compound	symmetry	case	theory	remark	result
amorphous indium gallium zinc oxide with an atomic ratio of In:Ga:Zn = 3:1:2	-	O atom (bonded to 3 In and 1 Zn; 3.41 Å from the defect) at two interstitial H from a split H2 (charge 0; as one H on metal and a hydroxyl; the metals nearest to either H are Zn at 1.6 Å, Zn at 1.9 Å, Ga at 2.3 Å, Zn at 2.5 Å and In at 2.7 Å)	HSE06 on r2SCAN geometries	such values missed their lab check; a learned potential made the glass; includes a lasting rearrangement of the glass	quadrupole coupling C_Q of ¹⁷O 2.61 MHz
symmetric tilt boundary on the (202̄5) plane of hcp titanium, rotation axis [12̄10]	-	-	r²SCAN	-	shortest Ti-Ti distance 2.68 Å
amorphous indium gallium zinc oxide with an atomic ratio of In:Ga:Zn = 2:1:3	-	Zn atom (neighbours O at 1.93, 1.95, 2.08, 2.20 and 2.39 Å; nearest metal Zn at 2.95 Å; 2.58 Å from the defect) at interstitial H (charge +1; as a hydroxyl; nearest metals Zn at 2.6 Å, Ga at 2.8 Å, In at 2.8 Å, In at 2.8 Å and Ga at 2.9 Å)	r²SCAN	not checked against measurements; a learned potential made the glass; includes a lasting rearrangement of the glass; without the cell's charged background, about 0.2 eV higher per unit of positive charge; with the core hole its sign may differ	initial-state Zn 1s binding-energy shift (relative to its element's mean in the defect-free film) -0.18 eV; initial-state Zn 1s binding-energy shift (relative to the same atom without the defect) -0.32 eV
beta-Si₃N₄	-	Hf–Hf defect pair (Hf_{Si}–Hf_{Si}), lowest-energy structure taken separately for each charge	r²SCAN	not checked against measurements	relaxation volume (charge -2, Fermi level at the valence band top) 24.4 Å³; relaxation volume (charge -2, Fermi level at the conduction band bottom) 19.7 Å³; slope of the formation energy with tensile biaxial strain in the (001) plane (charge -2, Fermi level at the valence band top) -468 meV/%; slope of the formation energy with tensile strain under uniaxial stress along [100] (charge -2, Fermi level at the valence band top, minimum over orientations) -196 meV/%; slope of the formation energy with tensile strain under uniaxial stress along [100] (charge -2, Fermi level at the valence band top, maximum over orientations) -42 meV/%
pristine monoclinic HfO₂(001)	-	surface O atom (bonded to 3 Hf; 2.7 Å below the adsorbate-free surface's top heavy atom) beside intact adsorbed Cl2, adsorbed at an areal density of 0.95/nm²	r2SCAN ΔSCF on r2SCAN+rVV10 geometries	its lab check passed, but had no case like this; the surface is metastable, as it has a lower form; partly dissociated, with a bond stretched by over 18%; at best metastable, as a reacted form is lower; a bond of the surface opens	core-level O 1s binding energy (from the vacuum level of the adsorbate-free surface, calibrated to one measured line) 535.68 eV; core-level O 1s binding-energy shift (relative to the substrate's own line) -0.37 eV; initial-state part of the O 1s shift (relative to the substrate's own line) -0.42 eV; final-state (screening) part of the O 1s shift (relative to the substrate's own line) 0.05 eV
(2×1) reconstruction of clean Ge(001)	-	band of the bend of GeH bonded to B and two Ge (mixed with the rock of BH2 bonded to two Ge; the higher in wavenumber of 2 such; one mode per cell) at the reacting site after the step BH3(g) → BH2* + H* (at the two atoms of one dimer (bare Ge and bare Ge)), 2.6 nm² surface cell	GGA-PBEsol	not checked against measurements; other bonds also changed, which the equation doesn't show; the product may have lower forms	infrared intensity (per cell, field normal to the surface) 0.0 km/mol
cubic Y₂O₃	-	Ge–Si defect pair (Ge_{Y}–Si_{Y}), charge +2, C1 symmetry, local vibrational mode: the highest of 4 found about its light atoms, mainly a stretch of O-Si	HSE06 at r2SCAN's lattice	its lab check passed, but had no case like this	harmonic wavenumber 836 cm-1
RuSi	Pm3̄m	Re incorporated on the Ru sublattice	RPBE on r2SCAN geometries	not checked against measurements	solution energy (against bulk Re and bulk Ru) 0.70 eV
tetrakis(dimethylamido)titanium on clean Pt(111)	-	undissociated, 0.94 molecules/nm²	r2SCAN+rVV10	the program warned about an electronic state	deformation energy of the surface 0.71 eV; deformation energy of the adsorbate 1.76 eV; interaction energy of the deformed adsorbate and surface -6.00 eV; nonlocal dispersion term of the adsorption energy -1.44 eV
w-AlN	-	Be–Ge defect pair (Be_{Al}–Ge_{Al}), charge -1, spin 1/2, about Cs symmetry, nucleus: Ge with 4 N at 1.95 to 2.00 Å, part of the defect and with the most spin	r2SCAN on HSE06 geometries	this charge is never the stable one; the isotropic part lacks core polarization	isotropic ⁷³Ge hyperfine coupling a -492 MHz; axial ⁷³Ge hyperfine coupling b (A∥ = a + 2b) -8.54 MHz
Co	P6₃/mmc	cleavage along a (0001) plane doped with Pt at Co sites, 4.78 Pt atoms/nm² (1 per 4 primitive surface cells), charge-neutral supercell, cleaved between atomic layers 1.98 Å apart	r2SCAN on rescaled PBEsol geometries	not checked against measurements	change in the rigid work of separation per Pt atom (from the pure crystal's) -0.54 eV; peak traction (in rigid separation, estimated at PBEsol's peak opening) 31.5 GPa; relative change in the peak traction (from the pure crystal's, estimated at PBEsol's peak opening) -9.1 %
reaction of the F⁻ anion with Si(OH)F₂–GeH₃ (model compound for SiGe) that cleaves the Si–Ge linkage in water	-	plus 3 explicit H2O, etchant conc. 1 M, proceeding associatively	PBE0-D3(BJ)/SMD//B3LYP-D4	this method missed its lab check	Gibbs energy of the reactant complex relative to the separated reactants (25 °C) 11.7 kJ/mol; Gibbs energy of the first intermediate relative to the separated reactants (adduct, 25 °C) -6.3 kJ/mol; Gibbs energy of the second transition state relative to the separated reactants (Si-Ge breaks, 25 °C) 44.3 kJ/mol; Gibbs energy of the second intermediate relative to the separated reactants (with the bond broken and a new group on the center, 25 °C) 23.7 kJ/mol; Gibbs energy of the third intermediate relative to the separated reactants (with the bond broken and a new group on the center, 25 °C) 33.7 kJ/mol; Gibbs energy of the product complex relative to the separated reactants (25 °C) -88.7 kJ/mol
ZB GaAs	-	Pd incorporated on the Ga sublattice, charge 0, spin 3/2, about Td symmetry, nucleus: Pd with 4 As at 2.45 to 2.46 Å, part of the defect and with the most spin	DD-PBE0 on HSE06 geometries	the ground state is unsure	net spin on the atom (in its Voronoi cell) 0.812 electrons
Ca-doped polar orthorhombic Hf₀.₅Zr₀.₅O₂ (Pca2₁) with Ca on 6.25% of cation sites and charge-compensating vacancies on 3.12% of O sites	-	epitaxially strained to the (001) plane of the polar phase at +2% biaxial strain, in its own lowest-energy orientation, single Hf₁₅Zr₁₅Ca₂O₆₂ SQS	r²SCAN	not checked against measurements	shortest edge of the pseudocubic cell 5.009 Å; middle edge of the pseudocubic cell 5.158 Å; longest edge of the pseudocubic cell 5.378 Å
GaAlAs₂ (space group P-4m2) with 12.5% of the Al atoms replaced by Si (1.4×10²¹ cm⁻³)	-	ordered alloy supercell, periodic charge-neutral doping, pristine r2SCAN lattice constants, SOC not included	HSE06 on r2SCAN geometries	not checked against measurements	energy of the conduction valley at Γ relative to the band edge (undoped host) 0.049 eV; change on doping in the energy of the conduction valley at Γ relative to the band edge -0.078 eV; energy of the conduction valley at 0.94 of the way from Γ to M relative to the band edge (undoped host) 0.254 eV; change on doping in the energy of the conduction valley at 0.94 of the way from Γ to M relative to the band edge -0.014 eV
Al₃Ti	I4/mmm	migration of the S interstitial, fastest direction, in the (001) plane, at 1 bar S₂, assuming a dilute solution and no compound formation	RPBE + harmonic transition-state theory on rescaled r2SCAN geometries and vibrations	not checked against measurements; one saddle of the network is mostly a move of host atoms, with an assumed prefactor	log10 of the permeability in atoms/(m s) (100 °C) -12.5; log10 of the permeability in atoms/(m s) (400 °C) 0.6; log10 of the permeability in atoms/(m s) (800 °C) 6.8
gas-phase silyl group transfer between MoO₂F₂ and Si₂Cl₆ producing MoO₂(SiCl₃)F and SiCl₃F	-	-	PW6B95-D3(BJ)//ωB97X-D3(BJ)	not checked against measurements; a species has a lower, rearranged form	reaction enthalpy at 298 K -26.2 kJ/mol
silicon atom replacing selenium in a free-standing GaSe monolayer	-	-	rev-vdW-DF2	-	most stable charge with Fermi level in mid gap 0.00 e
HfC	Fm-3m	interstitial B, most stable site, B next to 3 C and 1 Hf	r²SCAN	-	shortest B-C distance 1.70 Å; shortest B-Hf distance 2.12 Å; distance of B from the nearest ideal Hf site 1.71 Å
bare Pd(111)	-	ordered monolayer of the carboxylic acid C11H5F17O2 (R-COOH → RCOO* + ½ H2, R = 1H,1H,2H,2H-perfluorodecyl), 2.54 molecules per nm², 1 per cell	rev-vdW-DF2	this kind of calculation missed its lab check; r2SCAN+rVV10's magnetism here may be an artefact; such tilts were far too large; without spin, though the layer may be magnetic	tilt of the tails from the surface normal 50 degrees
fluorinated anatase TiO2(101), with 10.3 F per nm²	-	ligand transfer F* + AlCl(CH3)2 → CH3* + AlFCl(CH3), which hands CH3 to a top Ti atom (originally bonded to 4 O and 2 F), 1.16 nm² cell	r2SCAN+rVV10	not checked against measurements	energy of the most strongly bound state found (relative to the separated reactants) -0.98 eV; reaction energy (from the most strongly bound state found to the separated products) 0.97 eV
o-phase Hf₀.₅Zr₀.₅O₂(100) on an amorphous SiO₂ layer	-	added F atom (bonded to 1 Hf at 1.92 Å; 0.7 Å into the amorphous SiO2 from the interface) at an O vacancy with added 2 F (charge 0; at the interface) in a stack	HSE06 ΔSCF	atoms' shifts narrowly missed their lab check; one small model of the interface; the alloy is an ordered stand-in	core-level F 1s binding energy (from the valence band maximum of orthorhombic Hf0.5Zr0.5O2, calibrated to one measured line) 680.47 eV
VN	P6̄m2	interstitial Cl atom, lowest-energy site, Cl kicks out N and occupies its site, Cl coordinated by 6 V and 9 N, host N displaced off-lattice, Cl referenced to HCl with H₂ as by-product	RPBE on rescaled r2SCAN geometries	not checked against measurements; the lowest interstitial has a host atom off its site, which may take a high barrier to reach; in the undisturbed crystal it would dissolve less, bind to vacancies much more strongly and perhaps move faster; the small cell strains the interstitial, raising its energy	solution energy (without zero-point energy) 9.30 eV; solution energy (with zero-point energy from r2SCAN) 9.34 eV
short-circuited W(110)/Pca2_1-Hf₀.₅Zr₀.₅O₂(001)/W(110) heterostructure	-	8 cation planes thick, ordered alloy, bcc W strained to fit the film, single domain, polarization counted from cubic fluorite, with Ga in place of all the outermost cations and 1/2 O removed for each outermost cation at its top interface, at the bottom electrode	r2SCAN+rVV10	this method missed its lab check; an interface reacted; includes any change in the interface's bonding	change in the electron barrier on polarization switching (pointing away from the electrode minus toward it) -0.49 eV; effective screening length -0.042 Å
layered hexagonal (held flat) GaN with Sr on 12.5% of the cation sites and Zr on 12.5% of the cation sites	-	stress-free, one quasi-random Ga36Sr6Zr6N48 cell	DFT-LDA	not checked against measurements	energy relative to the wurtzite phase 308.6 meV per formula unit
gas-phase oxygen transfer Rh(hfac)(CO)2 + N2O → RhO(hfac)(CO)2 + N2	-	hfac: hexafluoroacetylacetonate	r2SCAN-D4//ωB97X-D3(BJ)	the same calculation in ωB97M-V missed its lab check on transition metals' reaction enthalpies; a species has a lower, rearranged form	reaction enthalpy at 298 K 107.3 kJ/mol
one Ir atom filling a single Ti vacancy 3.8 Å beneath the Si/Ti-terminated (0001) facet of Ti₅Si₃	-	-	rev-vdW-DF2	-	height of Ir above the clean surface's top atoms -3.84 Å; displacement of Ir from the lattice site 0.01 Å; distance from Ir to the nearest Si 2.55 Å; distance from Ir to the nearest Ti 2.58 Å; Bader charge of Ir -1.51 e; largest displacement of a host atom 0.09 Å
diamond (C)	-	Ge–H defect pair (Ge_{C}–Hᵢ), charge +1, C1 symmetry, local vibrational mode: the highest of 2, an asymmetric C-H-C stretch	r²SCAN	-	share of the mode's kinetic energy (on the defect's H) 0.97; angle of the motion from a ⟨111⟩ direction (for the defect's H) 2 degrees
Ta₂N	P3̄1m	vacancy-assisted Y migration, Ta-site substitutional–vacancy pair, vacancy also on the Ta site	optB86b-vdW on r2SCAN geometries	the same calculation in r2SCAN missed its lab check	activation energy of diffusion at a fixed vacancy concentration 3.48 eV
reaction Ru(C6H6)(tmm)* → Ru(CH2C(CH)CH2)(C6H6)* + H* on Ru(0001) precovered with 7.5 CO per nm²	-	1.59 nm² cell, tmm: trimethylenemethane	r2SCAN+rVV10//rev-vdW-DF2	the same calculation in rev-vdW-DF2 missed its lab check on clean surfaces' barriers; any barrier to entering the layer is left out	energy of the transition state relative to the gas-phase reactant -1.74 eV
dissociation of adsorbed CH₂CHCH(CH₂)O into adsorbed CH₂CCH(CH₂)O and H on Rh(100)	-	-	rev-vdW-DF2	-	C-H distance in the transition state (breaking bond) 1.60 Å; magnitude of the transition state's imaginary frequency (rigid slab) 770 cm-1; net Bader charge on the adsorbate in the transition state -0.72 e; zero-point correction to the forward barrier -0.20 eV
interstitial C near the interface of SiO2 on 4H-SiC(1-100)	-	1.0 Å into the amorphous SiO2 from interface 1, bonded to 1 C + 1 O at charge +2, bonded to 1 O at charge -2	HISS	one site in one model; one charge is only metastable; includes a wider rearrangement of the stack; its rebonding leaves an atom further out short of a bond; the same calculation in HSE06 missed its lab check	transition level above valence band of 4H-SiC (+2/+1) -0.10 eV; transition level above valence band of 4H-SiC (-1/-2) 3.93 eV